Simulation summary

CuBe3AlO5 (R3m) / r²SCAN+U / mean linear thermal expansion at 300 K in the full quasi-harmonic approximation by r2SCAN+U 5.3 10⁻⁶/K / share of the positive part of the expansion at 300 K that modes with a negative Grüneisen parameter cancel, by r2SCAN+U 2 % / lowest thermal expansion in any direction at 300 K by r2SCAN+U 4.2 10⁻⁶/K / highest thermal expansion in any direction at 300 K by r2SCAN+U 5.7 10⁻⁶/K
GaTiSbO6 (P42nm) / r²SCAN+U / mean linear thermal expansion at 300 K in the full quasi-harmonic approximation by r2SCAN+U 5.5 10⁻⁶/K / share of the positive part of the expansion at 300 K that modes with a negative Grüneisen parameter cancel, by r2SCAN+U 0.00 % / ratio of the lattice thermal conductivity to the linear expansion at 300 K in r2SCAN+U 2.77 MW/m
AlTiSbO₆ (No. 102) / r²SCAN+U / mean linear thermal expansion at 300 K in the full quasi-harmonic approximation by r2SCAN+U 5.0 10⁻⁶/K / share of the positive part of the expansion at 300 K that modes with a negative Grüneisen parameter cancel, by r2SCAN+U 4 % / ratio of the lattice thermal conductivity to the linear expansion at 300 K in r2SCAN+U 3.52 MW/m
Li2VO3 (C2/m) / r²SCAN+U / mean linear thermal expansion at 300 K in the full quasi-harmonic approximation by r2SCAN+U 20.7 10⁻⁶/K / share of the positive part of the expansion at 300 K that modes with a negative Grüneisen parameter cancel, by r2SCAN+U 0.00 % / mismatch between 17 × 10⁻⁶/K and the mean linear thermal expansion at 300 K by r2SCAN+U 1.7 10⁻⁶/K
Zn3FeB6O13 (Cm) / r²SCAN+U / mean linear thermal expansion at 300 K in the full quasi-harmonic approximation by r2SCAN+U 3.3 10⁻⁶/K / share of the positive part of the expansion at 300 K that modes with a negative Grüneisen parameter cancel, by r2SCAN+U 2 % / thermoelastic relaxation strength at 300 K by r2SCAN+U 2.17 parts per thousand
LiMoO2 (R-3m) / r²SCAN+U / mean linear thermal expansion at 300 K in the full quasi-harmonic approximation by r2SCAN+U 17.6 10⁻⁶/K / share of the positive part of the expansion at 300 K that modes with a negative Grüneisen parameter cancel, by r2SCAN+U 2 %
CaMn₄O₅ (No. 87) / r²SCAN+U / mean linear thermal expansion at 300 K in the full quasi-harmonic approximation by r2SCAN+U 14.7 10⁻⁶/K / share of the positive part of the expansion at 300 K that modes with a negative Grüneisen parameter cancel, by r2SCAN+U 0.00 %